Computed values

In experiments on Mo2B (I4/mcm), the density is 9.25 g/cm³ (tetragonal). Calculations on tetragonal Mo₂B (space group I4/mcm, No. 140) with DFT (r2SCAN) yield a theoretical density of 9.24 g/cc, an energy above the lowest-energy combination of other phases of 24 meV atom⁻¹, a cohesive energy of 6.14 eV per atom and an electronic DOS g(EF) of 0.66 per eV per atom.

Calculations on CaBi₂Ta₂O₉ (space group Cmc2₁, No. 36) with DFT (r2SCAN) yield a theoretical density of 8.54 g/cc, an energy above the lowest-energy combination of other phases of -25 meV atom⁻¹ and a cohesive energy of 6.02 eV per atom.

With DFT (r2SCAN), we obtain for Ca₃AlSi₃ (space group C2/m, No. 12) a theoretical density of 2.43 g/cc, an energy above the lowest-energy combination of other phases of 31 meV atom⁻¹, a cohesive energy of 3.92 eV per atom and an electronic DOS g(EF) of 0.26 per eV per atom.

Calculations on La2Pd4Ge3As (space group P4mm) with DFT (r2SCAN) yield a theoretical density of 8.49 g/cc, an energy above the lowest-energy combination of other phases of 41 meV atom⁻¹, a cohesive energy of 4.80 eV per atom and an electronic DOS g(EF) of 0.44 per eV per atom.